At the SCAN level, a neutral Ta-site vacancy (site 2 of 3) in C2 Mo1 Ta1 (P-6, no. 174) (relative to the pure elements, supercell of 36 atoms) (remark: doubtful: it includes the strain energy of another functional's geometry) shows an E_form of 7.4 eV.
According to DFT (LDA), the (110) facet of Ir1 Ta1 Ti2 (P4/mmm, no. 123) (d_slab = 8.7 Å) (remark: doubtful: it includes the strain energy of another functional's geometry) has a surface energy per unit area of 2.5 J m⁻².
According to optPBE-vdW, Co at the Ni position (next to 3 Ge) in Ge1 La2 Ni2 Si1 (P-6m2, no. 187) (sublattice concentration 1/8) has an average DOS within approximately ±0.4 eV of the Fermi level of 0.962 states/eV per atom.
At the DFT (r2SCAN) level, Zr at the Ti position (site 3 of 4) in C2 Hf1 N3 Ti4 (R3m, no. 160) (sublattice concentration 1/16) shows an a of 3.085 Å, a c of 37.68 Å, an average distance from the impurity site to the 6 nearest atoms of 2.227 Å and a change in average atomic volume of 1.481 %.
At the DFT-PBEsol level, a neutral Fe antisite on the Co site (next to 4 Co, 2 Fe, 2 Mn and 4 Ni) in Co3 Fe2 Mn1 Ni6 (P2/m, no. 10) (24 atoms/cell) shows an average DOS within approximately ±0.4 eV of the Fermi level of 1.079 states/eV per atom, a DOS spin polarization near EF of -9.13 %, a total spin moment ms of the cell of 31.98 Bohr magnetons and a highest spin moment of any atom of 2.754 Bohr magnetons.
According to OFR2, As2 Be25 Te27 (Imm2, no. 44) (middle dopant–dopant configuration) (remark: doubtful: it includes the strain energy of another functional's geometry) has a pair interaction energy (negative = attractive) of -0.215 eV.
At the hybrid DFT (HSE06) level, Sr3Lu4O9 (R32) shows an atomic volume of 16 Å3/atom.
At the N12 level, the (11-20) facet of C2 Nb4 Sn1 Zn1 (P-6m2, no. 187) (d_slab = 7.9 Å) (remark: doubtful: it includes the strain energy of another functional's geometry) shows a surface energy per unit area of 2.5 J m⁻².
According to DFT (r2SCAN), Te5 Ti3 (P-1, no. 2) has an a of 6.737 Å, a lattice parameter b of 7.546 Å and a c of 9.317 Å.
According to DFT (r2SCAN), NiAlO4 (Pmmm) has an atomic volume of 9 Å3/atom.
According to DFT-PBEsol, Co6 Ru1 (R-3m, no. 166) has an average DOS within approximately ±0.4 eV of the Fermi level of 1.264 states/eV per atom, a DOS spin polarization near EF of -41.59 %, a Hill shear modulus of 124.8 GPa, a Young's modulus (Voigt–Reuss–Hill average) of 320.4 GPa, an elastic stiffness c11 of 460.4 GPa and an elastic stiffness c12 of 166.8 GPa.
According to optB86b-vdW+SOC, Fe2 Mg1 Mn1 N1 (P4/mmm, no. 123) has an average DOS within approximately ±0.4 eV of the Fermi level of 1.014 states/eV per atom, a highest spin moment of any atom of 2.904 Bohr magnetons and a magnitude of the largest atomic orbital magnetic moment of 0.038 Bohr magnetons.
At the DFT (r2SCAN) level, Bi substituting for Sb (8-fold site) in Nb2AlSb3 (P-4m2) (1 in 24) shows an a of 3.840 Å, a c of 8.373 Å, an average distance from the impurity site to the 8 nearest atoms of 2.826 Å and a change in average atomic volume of 0.429 %.
At the DFT (r2SCAN) level, a slab model of the (11-20) surface of Mg1 O6 Ti3 (slab thickness of about 8 Å, surface indexed in the ordered cell) shows a calculated bandgap of 0.2 eV.
At the HSE03+SOC level, the (010) facet of Cs2 Na1 O4 V1 (P21/m, no. 11) (d_slab = 6.1 Å) shows a calculated lowest direct bandgap of 4.536 eV.
According to PET-MAD-S 1.6 (machine-learned potential), K2 Pd1 S2 (Cmc21, no. 36) has an atomic volume of 25 Å3/atom.
According to r2SCAN+rVV10, Co1 Mo1 O6 Te1 (P21212, no. 18) (remark: not the ground state) has a magnetic moment of 0.3 μ_B/atom.
According to r2SCAN+rVV10, the (11-20) facet of Al3 Co1 Cu2 (P3m1, no. 156) (d_slab = 5.4 Å) has an average DOS within approximately ±0.2 eV of the Fermi level of 0.385 states/eV per atom, a DOS spin polarization near EF of -9.76 % and a highest spin moment of any atom of 1.742 Bohr magnetons.
According to LDA+U, the (110) facet of F5 Ni1 Y1 (C2/c, no. 15) (d_slab = 10.1 Å) (remark: not the ground state) has a highest spin moment of any atom of 1.772 Bohr magnetons.
At the vdW-DF3-opt2 level, HfZrIr2Sb2 (P-42m) shows an average DOS within approximately ±0.4 eV of the Fermi level of 0.340 states/eV per atom and an alloy formation enthalpy from the P-42m parent compounds HfIrSb and ZrIrSb of -5.705 meV per atom.
According to HLE17, Cd at the Y position in yttrium monoaluminate (YAlO3) (Pnma, no. 62) (sublattice concentration 1/8) has a calculated maximum bandgap in the neighbourhood of the Fermi energy of 5.630 eV and a calculated E_LUMO − E_HOMO of 0.000 eV.
According to DFT-PBEsol, Sn at the Al position (next to 6 Al and 6 Ga) in Al3 Ga2 (R-3m, no. 166) (sublattice concentration 1/21) has an average DOS within approximately ±0.4 eV of the Fermi level of 0.379 states/eV per atom.
According to DFT-PBEsol, Ba substituting for La (next to 10 Ge and 2 Pt) in La2PtGe3 (Pmm2) (1 in 8) has an average DOS within approximately ±0.4 eV of the Fermi level of 0.474 states/eV per atom.
According to hybrid DFT (HSE06), Bi4 Ni2 Pt2 Ti3 (C2, no. 5) has a mass density of 10.74 g/cm^3, a ⟨dNN⟩ of 2.573 Å, an a of 13.47 Å, a lattice parameter b of 6.172 Å, a c of 6.179 Å and a lattice parameter β (conventional cell) of 116.5 °.
According to DFT (LDA), PdCuAg3Au3 (C2) has an average DOS within approximately ±0.4 eV of the Fermi level of 0.324 states/eV per atom.
At the DFT (r2SCAN) level, Ag1 Mg2 Sc3 (P4/mmm, no. 123) shows an a of 3.518 Å, a c of 10.69 Å, a mass density of 3.659 g/cm^3, a ⟨dNN⟩ of 3.031 Å and an average distance from Mg to its 14 nearest neighbors of 3.290 Å.
According to DFT (r2SCAN), Co1 Ni3 Ta4 Ti8 (I4/mmm, no. 139) has an average DOS within approximately ±0.4 eV of the Fermi level of 0.945 states/eV per atom and an alloy formation enthalpy from the P4/mmm parent compounds Ti2TaNi and Ti2TaCo of 3.208 meV per atom.
According to hybrid DFT (HSE06), the (101) facet of Al1 Mg4 Sn1 (P4/mmm, no. 123) (d_slab = 15.4 Å) has a calculated bandgap of 0.0 eV.
At the optB88-vdW level, Ge1 Hf1 O8 Si1 Zr1 (I-4m2, no. 119) shows a directional harmonic mean hole mass ⟨1/mh*⟩⁻¹ of 2.610 m0.
At the PET-OMAD-S (machine-learned potential) level, Pd2 Pt1 Sc3 Sn3 (P-6, no. 174) (remark: doubtful: the cell and its end members may not have kept one structure) shows an alloy formation enthalpy from the P-62m parent compounds ScPtSn and ScPdSn of -10.07 meV per atom.
At the DFT (r2SCAN) level, Zn at the Cu position in Cu4 In1 Sc1 (F-43m, no. 216) (sublattice concentration 1/16) shows an a of 7.033 Å, an average distance from the impurity site to the 6 nearest atoms of 2.486 Å and a change in average atomic volume of 0.782 %.
According to DFT (r2SCAN), Fe substituting for Si in Ba3SiO5 (I4/mcm) (1 in 4) (remark: doubtful: the run may have ended in a false, metastable or unconverged electronic or spin state) has a substitution energy E_sub of 6.1 eV.